Q: What does rev-vdW-DF2 give for the reaction SiH3OC(CH3)(CHC(CH3)(O))* → acac* + SiH3* on Si-terminated PtSi(011) (axes b < a < c) (acac: acetylacetonate) (remark: the saddle is mainly another motion than the bond's breaking)?
A: The O-Si distance in the transition state (breaking bond) is 1.74 Å, the magnitude of the transition state's imaginary frequency (rigid slab) is 43 cm-1, the net Bader charge on the adsorbate in the transition state is -0.30 e and the zero-point correction to the forward barrier is -0.01 eV.

Q: What does r2SCAN give for the 11 O atoms (those within 4 Å of the defect) at an O vacancy (charge +2; the missing O was bonded to 1 In and 3 Zn; nearest metals Zn at 2.1 Å, In at 2.2 Å, Zn at 2.7 Å, Zn at 2.8 Å and Ga at 3.3 Å) in a-InGaZnO4 (low density, 5.53 g/cc) (remark: not checked against measurements; a learned potential made the glass; without the cell's charged background, about 0.2 eV higher per unit of positive charge)?
A: The mean initial-state O 1s binding-energy shift (relative to the same atoms without the defect) is 0.36 eV.

Task: estimate the rev-vdW-DF2 result for the reaction Al(N(CH3)2)(CH3)* → Al(CH3)* + N(CH3)2* on Mo(110).
Answer: Al-N distance in the transition state (breaking bond) 2.74 Å, magnitude of the transition state's imaginary frequency (rigid slab) 122 cm-1, net Bader charge on the adsorbate in the transition state 0.10 e and zero-point correction to the forward barrier -0.02 eV

Task: estimate the rev-vdW-DF2 with spin-orbit coupling result for an antiparallel bilayer of GaSe-type AlTe on InSe in AbbA BaaB stacking (stacking listed bottom to top, anions in uppercase, layers strained to a common in-plane lattice constant) (remark: not checked against measurements).
Answer: valence band maximum relative to the vacuum above (at 0.15 of the way from Γ to K) -5.344 eV, share of the valence band maximum on layer 1 from the bottom 28 %, share of the valence band maximum on layer 2 from the bottom 72 %, conduction band minimum relative to the vacuum above (at Γ) -4.417 eV, share of the conduction band minimum on layer 1 from the bottom 84 % and share of the conduction band minimum on layer 2 from the bottom 16 %

Q: What does r2SCAN+rVV10 give for In adatom on free-standing monolayer black phosphorus (remark: depends on the cell's size; a carrier spreads over the cell; not checked against measurements)?
A: The binding energy of the free neutral atom to the sheet (positive if bound) is 1.82 eV.

Task: estimate the PBEsol result for an adsorbed Pt monomer on ML 1T-SnS2 (surface reactions not excluded) (remark: the same calculation in r2SCAN+rVV10 missed its lab check; it reacts with the surface, and a lower structure may well be missing; the program warned about an electronic state).
Answer: binding energy against the free atom (positive if bound) 5.59 eV

Task: estimate the HSE06 result for a near-interface O vacancy with 2 N substituted for 2 O beside it, for amorphous Al2O3 on amorphous InGaZnO4 (within non-crystalline InGaZnO4, 0.7 Å from interface no. 2) (remark: one site in one model).
Answer: net spin moment (charge state +4) 0.00 μB

Task: estimate the ωB97M-V//ωB97X-D3(BJ) result for the gas-phase dissociative ionization e⁻ + AlMeF2 → AlF2 + CH3⁺ + 2 e⁻ (remark: not checked against measurements).
Answer: thermochemical threshold energy at 0 K 13.46 eV

Task: estimate the CCSD(T)//PBE0-D3(BJ) result for the gas-phase reaction Al(CH3CH(CH2)CH3)2Cl → Al(CH3CH(CH2)CH3)2 + Cl (remark: not checked against measurements).
Answer: reaction enthalpy at 298 K 509.6 kJ/mol

Q: What does r2SCAN give for a substitutional Ti impurity at the Si site (Ti_{Si}) in β-silicon nitride (N↑ − N↓ equivalent to 0 μB at q = 0 and 1 μB at q = -1) (remark: such energies were too low in their lab check)?
A: The vertical emission energy if radiative (electron capture at charge 0) is 1.09 eV, the vertical photoionization energy (electron release from charge -1) is 2.52 eV, the vertical emission energy if radiative (hole capture at charge -1) is 2.47 eV and the vertical photoionization energy (hole release from charge 0) is 3.90 eV.

Q: What does r2SCAN give for an O atom (bonded to 3 In; 3.38 Å from the defect) at interstitial H (charge +1; as a hydroxyl; nearest metals Ga at 2.4 Å, In at 2.6 Å, In at 2.6 Å, Zn at 2.7 Å and In at 2.8 Å) in a-In–Ga–Zn–O with cation ratio In:Ga:Zn = 3:1:2 (remark: not checked against measurements; a learned potential made the glass; without the cell's charged background, about 0.2 eV higher per unit of positive charge; with the core hole its sign may differ)?
A: The initial-state O 1s binding-energy shift (relative to its element's mean in the defect-free film) is -0.50 eV and the initial-state O 1s binding-energy shift (relative to the same atom without the defect) is 0.29 eV.

Q: What does scalar-relativistic CCSD(T) give for a two-atom system of uncharged Li and V in free space (lowest electronic state found, unrestricted calculation) (remark: unlike r2SCAN's)?
A: The net number of unpaired spins (0.2 Å apart) is 0.00, the net number of unpaired spins (0.25 Å apart) is 0.00, the net number of unpaired spins (0.3 Å apart) is 0.00, the net number of unpaired spins (1.1 Å apart) is 0.00, the net number of unpaired spins (1.2 Å apart) is 0.00 and the net number of unpaired spins (1.3 Å apart) is 4.

Task: estimate the transition-state theory on rev-vdW-DF2//r2SCAN+rVV10 result for the reaction WOCl4 → WOCl3* + Cl* on bare TiN(100) surface (1.16 nm² surface unit cell, gas-phase pressure of 10 Pa) (remark: this method missed its lab check on sticking probabilities).
Answer: Arrhenius activation energy of the reaction from the adsorbed state (250 °C) 0.72 eV, log10 of the rate constant of the reaction from the adsorbed state in s⁻¹ (250 °C) 5.8, log10 of the reverse rate constant in s⁻¹ (250 °C) 5.6 and log10 of the forward rate per site in s⁻¹, ignoring the reverse reaction (250 °C) 4.1

Task: estimate the r2SCAN result for a N vacancy (V_{N}) in sinoite (disilicon dinitride oxide) (global-minimum configuration found for each charge state) (remark: not checked against measurements).
Answer: lowest principal value of the elastic dipole (positive if it expands the crystal) (charge -1, Fermi level at the valence band top) -13.7 eV, middle principal value of the elastic dipole (positive if it expands the crystal) (charge -1, Fermi level at the valence band top) 3.7 eV and highest principal value of the elastic dipole (positive if it expands the crystal) (charge -1, Fermi level at the valence band top) 8.7 eV

Task: estimate the scalar-relativistic Hartree-Fock result for an isolated pair of neutral In and Pt atoms (lowest electronic state found, head-on collision, by centre-of-mass energy) (remark: not checked against measurements).
Answer: distance of closest approach (at 1000 eV) 0.754 Å and distance of closest approach (at 3000 eV) 0.555 Å

Q: What does PBE0-D3(BJ)/SMD//B3LYP-D4 give for H3O⁺-mediated Ge–Si bond hydrolysis in Ge(SiH3)(OH)2–SiH3 (SiGe cluster model) in aqueous solution (reactants plus 3 explicit H2O, etchant conc. 1 M, direct non-adduct route) (remark: this method missed its lab check; probably too high, as the hydronium must stay beside the bond; ωB97M-V's barriers for Ge and SiGe are far above those from measured etch rates)?
A: The Gibbs energy barrier at 25 °C (largest rise from the reactants or any minimum reached first) is 185.3 kJ/mol and the log10 of the Eyring rate per bond in s⁻¹ (25 °C, 1 mol/L of etchant) is -19.7.

Task: estimate the RPBE + Boltzmann transport result for LuOs2Si2 [I4/mmm, no. 139] (remark: the same calculation in r2SCAN missed its lab check).
Answer: phonon-limited resistivity at 295 K (along a) 21.5 μΩ cm, phonon-limited resistivity at 295 K (along c) 17.6 μΩ cm and phonon-limited resistivity at 295 K (averaged over directions) 20.0 μΩ cm

Task: estimate the PBEsol on HSE06 geometries result for Be on Si's site in diamond cubic Si [Fd-3m] (charge -1, spin 1/2, about C3v symmetry, nucleus: Si with 4 Si at 2.36 Å, 7.6 Å from the atom with the most spin, mean of 3 alike) (remark: probably depends on the cell's size).
Answer: net spin on the atom (in its Voronoi cell) 0.009 electrons

Task: estimate the HSE06-D3(BJ)//r2SCAN+rVV10 result for the reaction O-Hf(C5H5)(NMe2)2* + O → O-Hf(C5H5)(NMe2)(NMeCH2)* + OH (hydrogen abstraction by a radical; following O-H* + HfCp(NMe2)3 → O-Hf(C5H5)(NMe2)2* + HNMe2; the grafted Hf is bonded to two O of the surface) on hydroxylated HfO2 (monoclinic) (-111), 2.3 terminal + 2.3 bridging OH/nm^2 (cell cross-section 1.31 nm² parallel to the surface) (remark: not checked against measurements).
Answer: reaction energy (from the separated reactants to the separated products) -0.76 eV

Q: What does HSE06 give for near-interfacial V_O in an amorphous ZrO2/Al2O3 bilayer, both layers amorphous (at a depth of 1.1 Å in amorphous Al2O3 from interface 2, with 2 Al and 1 Zr nearest neighbors) (remark: one site in one model)?
A: The net spin moment (charge state 0) is 0.00 μB and the shortest distance across the vacancy, Al-Al (charge state 0) is 2.52 Å.

Q: What does LDA give for Pca21-phase ZrO2 with Ge on 6.25% of cation sites, the Ge dopants taking adjacent cation planes normal to the polar phase's c axis in succession (uniform P → −P switching, O through the cation planes via Pbcm, unstressed Zr30Ge2O64 cell) (remark: the same calculation in r2SCAN+rVV10 missed its lab check; real films switch at far lower fields)?
A: The intrinsic coercive field from the path's steepest slope (forward) is 15.5 MV/cm and the intrinsic coercive field from the path's steepest slope (backward) is 15.4 MV/cm.

Task: estimate the HSE06-D3(BJ)//r2SCAN+rVV10 result for the reaction Zr(acac)2* + F* + Sn(acac)2(g) → Zr(acac)3* + SnF(acac)(g) at a top Zr atom (originally bonded to 6 F) on β-phase ZrF4(100) (simulation cell with a 1.54 nm² cross-section parallel to the surface) (remark: not checked against measurements; a state may be metastable; crowded by its periodic images).
Answer: reaction energy of the ligand's uptake 0.11 eV

Task: estimate the PBEsol on r2SCAN+rVV10 geometries result for rutile TiO2 with 1 Ti replaced by La and 1 by Sb in a supercell of 8 formula units (most stable configuration found, cell and ions fully relaxed, C2 symmetry, ideal rutile axes (a ≤ b)) (remark: not checked against measurements; the rutile cell is partly reconstructed; functionals give different forms of the rutile cell).
Answer: mean Born effective charge of Ti along a 5.34 e, mean Born effective charge of Ti along b 5.34 e, mean Born effective charge of Ti along c 5.87 e, mean Born effective charge of Sb along a 5.35 e, mean Born effective charge of Sb along b 5.35 e and mean Born effective charge of Sb along c 5.40 e

Task: estimate the RPBE + dilute-defect thermodynamics result for tantalum trialuminide (Al3Ta) [I4/mmm, no. 139] (D0_22 structure, 0.2 at.% excess Ta) (remark: the same calculation in r2SCAN missed its lab check on diffusion in compounds).
Answer: effective activation energy at 300 °C of diffusion by the Al vacancy, formation plus migration (along c) 2.27 eV, effective activation energy at 300 °C of diffusion by the Al antisite-vacancy pair, formation plus migration (along c) 10.29 eV, effective activation energy at 300 °C of diffusion by the Ta antisite-vacancy pair, formation plus migration (along c) 2.50 eV, effective activation energy at 300 °C of diffusion by the Al interstitial, formation plus migration (along c) 5.80 eV and effective activation energy at 300 °C of diffusion by the Ta interstitial, formation plus migration (along c) 6.24 eV

Q: What does r2SCAN give for m-phase HfO2 (P21/c) containing scandium at 12.5% and tantalum at 12.5% of all cations (stress-free, Hf24Sc4Ta4O64 SQS supercell, one configuration) (remark: not checked against measurements)?
A: The mean optical permittivity is 4.67.

Task: estimate the r2SCAN+rVV10 result for polar orthorhombic (Pca21) ZrO2 with Ce on 6.25% of the cation sites ((001) film at +1% biaxial strain, one quasi-random Zr30Ce2O64 cell, single domain, axis 1 the long one and 3 along the polarization as counted from fluorite) (remark: not checked against measurements).
Answer: elastic constant C44 83 GPa, elastic constant C55 76 GPa and elastic constant C66 108 GPa

Q: What does dielectric-dependent r2SCAN hybrid on r2SCAN geometries give for Be_Ga substitutional defect at a 90° Shockley partial with As core in gallium(III) arsenide (GaAs) [F-43m, no. 216] (Burgers vector 1/6⟨112⟩, line along ⟨110⟩, glide plane (111), core structure: glide set, with the double-period reconstruction, one defect per 16.0 Å of line) (remark: the same calculation in r2SCAN missed its lab check in Si; includes the potential of a charged line, which depends on the cell)?
A: The binding energy to the dislocation (positive if they attract, charge -1) is 0.42 eV.

Q: What does scalar-relativistic r2SCAN give for an isolated pair of neutral Cu and Ag atoms (lowest electronic state found)?
A: The highest occupied orbital energy (0.7 Å apart) is -5.10 eV, the highest occupied orbital energy (0.8 Å apart) is -5.02 eV, the highest occupied orbital energy (0.9 Å apart) is -4.79 eV, the highest occupied orbital energy (1 Å apart) is -4.51 eV, the highest occupied orbital energy (1.1 Å apart) is -4.39 eV and the highest occupied orbital energy (1.2 Å apart) is -4.16 eV.

Task: estimate the r2SCAN result for the ISF in Ga0.5In0.5Sb (zinc blende, random alloy, (111) fault plane) (no segregation).
Answer: expansion normal to the fault 0.031 Å

Q: What does LC-ωPBE-D3(BJ)/SMD//B3LYP-D4 with no outer waters give for the ligand exchange reaction [Fe(NH3)3(H2O)3]²⁺ + NH3 → [Fe(NH3)4(H2O)2]²⁺ + H2O in water (remark: the same calculation in ωB97M-V/SMD missed its lab check; the method's mean absolute error on like measurements is 8.8 log units; a species may have a lower form)?
A: The log10 of the binding constant at 25 °C is 3.7.

Q: What does rev-vdW-DF2 give for the H-transfer step from adsorbed CH2C(CH)CH2O to the Ru(10-15) surface, CH2C(CH)CH2O* → CH2C(C)CH2O* + H*?
A: The C-H distance in the transition state (breaking bond) is 1.44 Å, the magnitude of the transition state's imaginary frequency (rigid slab) is 566 cm-1, the net Bader charge on the adsorbate in the transition state is -1.14 e and the zero-point correction to the forward barrier is -0.11 eV.

Task: estimate the r2SCAN with HSE06 band edges result for a substitutional Pt impurity at the Al site (Pt_{Al}) in aluminum nitride (AlN) (Δμi = 0 for all elements, relative to the elemental phases) (remark: not checked against measurements).
Answer: formation energy with Fermi level in mid gap 7.83 eV and most stable charge with Fermi level in mid gap 0.00 e